First-principles data

MgSnN2, film, in (100) orientation,, ~9 Å slab cut parallel to {10-10} of the hexagonal parent structure, with Ge occupying the outermost Sn sites / DFT (r2SCAN) / E_vac − E_CBM: 4.00 eV
RbCaCl3 in I4/mcm, (100) surface, 14.7 Å film / hybrid DFT (HSE06) / E_vac − E_CBM: 1.84 eV
SrCuInSe3 (001) surface in P21/m, 17.0 Å thick layer / hybrid DFT (HSE06) / E_vac − E_CBM: 4.50 eV
PoHgSe2 in C2/m, atomically thin sheet, thickness 1 layer / r²SCAN+D3(BJ) / E_vac − E_CBM: 3.77 eV
Sr2SbBr (11-20) surface in R-3m, 7.1 Å thick layer / HSE12 / E_vac − E_CBM: 2.80 eV
ZnP2 (100) surface in Pna21, 9.2 Å thick layer / WC / E_vac − E_CBM: 3.60 eV
ordered W0.5Mo0.5S1.5Se0.5 in C2/m, atomically thin sheet, 2-layer / HSEsol / E_vac − E_CBM: 4.30 eV
Pb2SnSTe2 (11-20) surface in P-3m1, 8.8 Å thick layer / revTPSS / E_vac − E_CBM: 3.60 eV
TiO2, (001) film, about 7 Å thick, with Hf for the outermost Ti / DFT (PBEsol) / E_vac − E_CBM: 2.63 eV
LaCoN3 (100) surface in P-1, 16.2 Å thick layer / DFT (r2SCAN) / E_vac − E_CBM: 2.27 eV
SnFBr in P21/m, atomically thin sheet, thickness 1 layer / hybrid DFT (HSE06) / E_vac − E_CBM: 2.53 eV
TlHfS2F in P21/m, (100) surface, 15.0 Å film / DFT (r2SCAN) / E_vac − E_CBM: 4.47 eV
ordered In0.5Ga0.5As0.5Sb0.5 (010) surface in Cm, 10.8 Å thick layer / DFT (r2SCAN) / E_vac − E_CBM: 3.99 eV
CaBi2O4 (001) surface in C2/m, 12.2 Å thick layer / r²SCAN+D3(BJ)-ATM / E_vac − E_CBM: 3.32 eV
K5HBr4 (001) surface in I4/mmm, 16.0 Å thick layer / DFT (r2SCAN) / E_vac − E_CBM: 0.88 eV
BaGaAlTe4 (100) surface in P4/nbm, 8.4 Å thick layer / DFT (LDA) / E_vac − E_CBM: 3.93 eV
USeO5 in P21/m, sheet, 1 layer / r²SCAN+D3(BJ) / E_vac − E_CBM: 5.05 eV
CaLaPTe (11-20) surface in R3m, 19.5 Å thick layer / mBEEF / E_vac − E_CBM: 3.10 eV
MgZn2O3 (010) surface in Pmn21, 9.6 Å thick layer / DFT (r2SCAN) / E_vac − E_CBM: 3.32 eV
PbMn2Br6 in C2/m, atomically thin sheet, thickness 1 layer / HISS / E_vac − E_CBM: 3.32 eV
Ba2Cu2Cd2S5 (100) surface in C2/m, 19.9 Å thick layer / r²SCAN+SOC / E_vac − E_CBM: 2.30 eV
K2NaGaAs2, film, in (010) orientation,, around 7 angstroms thick, outermost potassium swapped out for cesium / PBEsol+D3(BJ) / E_vac − E_CBM: 1.08 eV
CaWO4 (101) surface in I41/a, 9.5 Å thick layer / hybrid DFT (HSE06) / E_vac − E_CBM: 1.33 eV
KPb2C2O6F in P63/mmc, atomically thin sheet, 2-layer / r²SCAN+D3(BJ) / E_vac − E_CBM: 1.91 eV